Simulation summary

bare monoclinic WO3(001) substrate, ordered monolayer of the thiol C6HF5S (R-SH → RS* + H*, R = pentafluorophenyl, H* on a surface anion), 1.84 molecules per nm², 1 per cell
functional: rev-vdW-DF2
remark: protons moved, so the layer isn't quite the equation's product
average number of bonds anchoring the adsorbate to the surface: 1 per molecule
adsorbate–surface S–W bond length: 2.98 Å

bare GaN(10-10), ordered monolayer of the carboxylic acid C7HF5O2 (R-COOH → RCOO* + H*, R = pentafluorophenyl, H* on a surface anion), 2.43 molecules per nm², 2 per cell
functional: rev-vdW-DF2
average number of bonds anchoring the adsorbate to the surface: 2 per molecule
average O–Ga bond length (molecule–surface): 2.01 Å

hydroxylated wurtzite ZnO(0001), with 5.6 bridging OH per nm², ordered monolayer of the aminosilane C10H17NSi (O-H* + R-SiMe2(NMe2) → O-SiMe2R* + HNMe2, R = phenyl), 2.22 molecules per nm², 2 per cell
functional: rev-vdW-DF2
remark: the polar slab has an unscreened field
average number of bonds anchoring the adsorbate to the surface: 1 per molecule
average Si–O bond length (molecule–surface): 1.65 Å

pristine (110) surface of rutile TiO2, ordered monolayer of the thiol C12H10S (R-SH → RS* + H*, R = biphenyl-4-yl, H* on a surface anion), 2.61 molecules per nm², 1 per cell
functional: rev-vdW-DF2
remark: sensitive to the slab's thickness
average number of bonds anchoring the adsorbate to the surface: 1 per molecule
adsorbate–surface S–Ti bond length: 2.42 Å

bare WC(0001), ending in W, ordered monolayer of the thiol C6H6S (R-SH → RS* + ½ H2, R = phenyl), 3.42 molecules per nm², 1 per cell
functional: rev-vdW-DF2
remark: a ring has leant over, and binds through its carbons
average number of bonds anchoring the adsorbate to the surface: 8 per molecule
average C–W bond length (molecule–surface): 2.37 Å
average S–W bond length (molecule–surface): 2.54 Å

clean (100) facet of TiC, ordered monolayer of the phosphonic acid C6H7O3P (R-PO(OH)2 → RPO3H* + ½ H2, R = phenyl), 3.57 molecules per nm², 1 per cell
functional: rev-vdW-DF2
average number of bonds anchoring the adsorbate to the surface: 2 per molecule
average O–Ti bond length (molecule–surface): 2.05 Å

bare Ru(0001), ordered monolayer of the phosphonic acid C7H9O3P (R-PO(OH)2 → RPO3H* + ½ H2, R = benzyl), 3.17 molecules per nm², 1 per cell
functional: rev-vdW-DF2
average number of bonds anchoring the adsorbate to the surface: 3 per molecule
average O–Ru bond length (molecule–surface): 2.26 Å

bare Al(111), ordered monolayer of the phosphonic acid C6H7O3P (R-PO(OH)2 → RPO3H* + ½ H2, R = phenyl), 4.15 molecules per nm², 2 per cell
functional: rev-vdW-DF2
average number of bonds anchoring the adsorbate to the surface: 2 per molecule
average O–Al bond length (molecule–surface): 1.94 Å

clean (10-10) facet of AlN, ordered monolayer of C6H6O (R-OH → RO* + H*, R = phenyl, H* on a surface anion), 3.24 molecules per nm², 1 per cell
functional: rev-vdW-DF2
average number of bonds anchoring the adsorbate to the surface: 1 per molecule
adsorbate–surface O–Al bond length: 1.79 Å

clean (100) facet of TiN, ordered monolayer of the thiol C6HF5S (R-SH → RS* + ½ H2, R = pentafluorophenyl), 3.2 molecules per nm², 2 per cell
functional: rev-vdW-DF2
average number of bonds anchoring the adsorbate to the surface: 2.5 per molecule
average F–Ti bond length (molecule–surface): 2.56 Å
average S–Ti bond length (molecule–surface): 2.58 Å

bare NiAl(110), ordered monolayer of the thiol C6HF5S (R-SH → RS* + ½ H2, R = pentafluorophenyl), 3.46 molecules per nm², 2 per cell
functional: rev-vdW-DF2
average number of bonds anchoring the adsorbate to the surface: 2.5 per molecule
average S–Ni bond length (molecule–surface): 2.29 Å
average S–Al bond length (molecule–surface): 2.44 Å

pristine (110) surface of rutile SnO2, ordered monolayer of the carboxylic acid C13H10O2 (R-COOH → RCOO* + H*, R = biphenyl-4-yl, H* on a surface anion), 2.33 molecules per nm², 1 per cell
functional: rev-vdW-DF2
remark: sensitive to the slab's thickness
average number of bonds anchoring the adsorbate to the surface: 2 per molecule
average O–Sn bond length (molecule–surface): 2.19 Å

clean (110) facet of RuAl, ordered monolayer of the carboxylic acid C3H6O2 (R-COOH → RCOO* + ½ H2, R = ethyl), 5.32 molecules per nm², 2 per cell
functional: rev-vdW-DF2
remark: r2SCAN+rVV10's magnetism here may be an artefact
average number of bonds anchoring the adsorbate to the surface: 2 per molecule
average O–Al bond length (molecule–surface): 1.90 Å
average O–Ru bond length (molecule–surface): 2.12 Å

adsorbate-free Ta(110) surface, ordered monolayer of the phosphonic acid C8H19O3P (R-PO(OH)2 → RPO3H* + ½ H2, R = octyl), 3.72 molecules per nm², 2 per cell
functional: rev-vdW-DF2
average number of bonds anchoring the adsorbate to the surface: 3 per molecule

adsorbate-free Ni(111) surface, ordered monolayer of the carboxylic acid C7HF5O2 (R-COOH → RCOO* + ½ H2, R = pentafluorophenyl), 3.21 molecules per nm², 2 per cell
functional: rev-vdW-DF2
average number of bonds anchoring the adsorbate to the surface: 2 per molecule
average O–Ni bond length (molecule–surface): 1.93 Å

bare Ir(111), ordered monolayer of the carboxylic acid C7H6O2 (R-COOH → RCOO* + ½ H2, R = phenyl), 4.49 molecules per nm², 2 per cell
functional: rev-vdW-DF2
average number of bonds anchoring the adsorbate to the surface: 2 per molecule
average O–Ir bond length (molecule–surface): 2.10 Å